At the rev-vdW-DF2//r²SCAN+rVV10 level, the reaction OH* + iPrOH → OiPr* + H2O (iPrOH = isopropanol) on amorphous SiO2 surface with an OH density of 4.1 nm⁻² (slab cell with a surface area of 1.45 nm²) (remark: not checked against measurements; one patch of a glass that a learned potential made; the slab has a lower form) shows an E(separated products) − E(separated reactants) of -0.14 eV.
At the r²SCAN+rVV10//rev-vdW-DF2 level, the reaction Ni(Me-amd)* → Ni* + Me-amd* on Ni-terminated δ-Ni2Si(100) (axes b < a < c) (Me-amd: N,N'-dimethylacetamidinate) (remark: this method puts whole depositions too far uphill) shows a reaction energy E_rxn, non-interacting separate adsorbates of 0.20 eV.
According to r²SCAN+rVV10//rev-vdW-DF2, the reaction SiH2F* → SiH2* + F* on Ni/Si-terminated NiSi(111) (remark: not checked against measurements) has a reaction energy E_rxn, non-interacting separate adsorbates of -0.63 eV.
According to r²SCAN+rVV10//rev-vdW-DF2, the dissociation of adsorbed BH3 into adsorbed BH2 and H on O-precovered Mo(110) (10.7 O atoms per nm²) (lateral cell area: 1.12 nm²) (remark: not checked against measurements; the layer rearranges into a higher form than its reference, and a lower one may exist; the layer rearranges into a lower form than its reference; the layer has a lower arrangement that the search missed) has a reaction energy E_rxn, non-interacting separate adsorbates of -0.35 eV.
According to RPBE//rev-vdW-DF2, the loss of one H atom from adsorbed CH2NH2 to the Co/Si-terminated CoSi(100) surface, leaving CHNH2* and H* (remark: not checked against measurements) has a reaction energy E_rxn, non-interacting separate adsorbates of 0.38 eV.
According to RPBE//r²SCAN+rVV10, the reaction BH3(g) → BH2* + H* (dissociative adsorption) at two neighbouring rebonded atoms at a step's foot (bare Ge and bare Ge) on Si(001)-(2×1) with SB steps having rebonded edges and H passivation away from the reaction site (lateral cell area of 4.73 nm²) (remark: not checked against measurements) has a product energy referenced to the separated reactants of -1.36 eV.
According to RPBE//rev-vdW-DF2, the surface step CH3CNC* + O* → CH2CNC* + OH* on the (10-15) face of ruthenium (remark: not checked against measurements) has a reaction energy E_rxn, non-interacting separate adsorbates of 0.43 eV.
At the rev-vdW-DF2 level, TaF4* + NH3* formation from Ta(NH3)F4* on the (10-11) plane of ε-TaN with a terminating N layer (remark: this method puts whole depositions too far uphill) shows a reaction energy E_rxn, non-interacting separate adsorbates of -0.57 eV.
At the optB88-vdW//r²SCAN+rVV10 level, the reaction Hf(MeCp)2Me(OMe) → Hf(MeCp)2(OMe)* + Me* (Hf(MeCp)2Me(OMe) = methoxo(methyl)bis(methylcyclopentadienyl)hafnium) at a full inhibitor layer of bis(dimethylamino)dimethylsilane (bound by SiMe2(NMe2)2 → SiC4H12N* + C2H6N*; 1.3 per nm²) on clean W(110) (slab cell with a surface area of 1.48 nm²) (remark: not checked against measurements; a product has no bond to the surface, and might desorb; the inhibitors move aside, over an unknown barrier) shows a reaction energy to the adsorbed products, relative to the separated reactants of 0.52 eV.
According to RPBE//rev-vdW-DF2, the dissociation of SiH2N(C(CH3)(NCH(CH3)2))(CH(CH3)2)* into iPr-amd* and SiH2* on Si-terminated CoSi2(111) (iPr-amd: N,N'-diisopropylacetamidinate) (remark: not checked against measurements) has a reaction energy E_rxn, non-interacting separate adsorbates of 0.39 eV.
At the r²SCAN+rVV10//rev-vdW-DF2 level, the splitting of adsorbed SiBrI3 into adsorbed SiBrI2 and one iodine adatom on the silicon-terminated (10-11) plane of hexagonal MoSi2 (remark: not checked against measurements; the surface itself rearranges) shows a reaction energy E_rxn, non-interacting separate adsorbates of -1.67 eV.
According to r²SCAN on r²SCAN+rVV10 geometries, the reaction Si-N + NH3 → Si-NH2 + H-N of one molecule with one Si-N bond in silicon-rich amorphous SiN:H containing 13 at.% hydrogen (modeled as Si52N56H16) (at one reaction site screened for a low transition-state energy, with a 1.78 Å bond, first shell of attacked Si: 3 N and 1 Si, of leaving N: 3 Si at 103° and 113° from that bond) (remark: the same calculation in r2SCAN+rVV10 missed its lab check on reaction energies; the glass is a bond-switching model) has an energy of reaction from the separated gas molecule and glass, negative when energetically favored of -0.01 eV.
At the RPBE//rev-vdW-DF2 level, the reaction CH3CH2C* → CH3CHC* + H* on Rh(211) (remark: not checked against measurements) shows a reaction energy E_rxn, non-interacting separate adsorbates of 0.25 eV.
At the RPBE//rev-vdW-DF2 level, SiHF2_ad → SiHF_ad + F_ad on PtSi (011) (Si-terminated, axes b < a < c) (remark: not checked against measurements) shows a reaction energy E_rxn, non-interacting separate adsorbates of -0.08 eV.
At the optB88-vdW//rev-vdW-DF2 level, the reaction SiBr2I2* → SiBr2I* + I* on Si-terminated C54-TiSi2(111) (remark: not checked against measurements) shows a reaction energy E_rxn, non-interacting separate adsorbates of -1.18 eV.
At the r²SCAN+rVV10 level, the reaction SiH2* → Si* + H2(g) (elimination from an adsorbed fragment; the group's H leaves with one of its own H atoms) bridging the two atoms of one dimer (Ge and Ge) on Ge(001)-(2×1), bare except at the reaction site (lateral cell area of 2.56 nm²) (remark: not checked against measurements) shows a reaction energy ΔEr to the isolated products of 1.41 eV, a ΔEr to the adsorbed product state, prior to desorption of 1.36 eV and a product desorption energy of 0.05 eV.